DFT results

Task: estimate the r2SCAN+rVV10 result for the reaction Si-CH3 + CH3OH → Si-OCH3 + CH4 of one molecule with one Si-CH3 bond in amorphous hydrogenated silicon carbonitride (a-SiCN:H) containing 39 at.% hydrogen (Si36N22C28H54 model) (at one 1.86 Å bond picked for a low product, with the attacked Si bonded to 1 H, 2 N and 1 C, and the leaving C to 3 H and 1 Si at angles of 105°, 107° and 120° to the bond, before the molecule comes) (remark: the glass is a bond-switching model).
Answer: atoms-in-molecules (AIM) charge on the Si undergoing attack 2.90 e and net atomic charge of the leaving C from Bader analysis -0.75 e

Q: What does transition-state theory on r2SCAN+rVV10 give for MoO2Cl2 adsorbed on a full inhibitor layer of 2,2,6,6-tetramethyl-3,5-heptanedione (enol) (bound by Hthd + NH2* → C11H19O2* + NH3; 1.7 per nm²), less one molecule per cell, on amorphous Si3N4 with 4.3×10¹⁴ cm⁻² NH2 and 4.3×10¹⁴ cm⁻² NH (1.16 nm² cell, gas at 10 Pa) (remark: not checked against measurements; one patch of a glass that a learned potential made; the reference layer relaxed to a lower form; the slab has a lower form; with estimated vibrations)?
A: The log10 of the equilibrium fractional coverage by the intact molecule at 400 °C, ignoring reactions is -5.0.

Task: estimate the transition-state theory on r2SCAN+rVV10 result for a single Cu adatom on Cu(111) with Zr in a quarter of its top layer (remark: not checked against measurements; the added element's arrangement is assumed; the prefactor is assumed, and may be tenfold off).
Answer: exchange rate per path with a surface atom at 25 °C 0.44 s⁻¹, exchange rate per path with a surface atom at 100 °C 190 s⁻¹, exchange rate per path with a surface atom at 250 °C 190000 s⁻¹ and exchange rate per path with a surface atom at 400 °C 8.5e+06 s⁻¹

Task: estimate the B2GP-PLYP-D3(BJ)//ωB97X-D3(BJ) result for gaseous ReO(OH)⁻ (doublet, anion of: hydroxooxorhenium).
Answer: electronic energy difference E(quartet) − E(doublet) 0.62 eV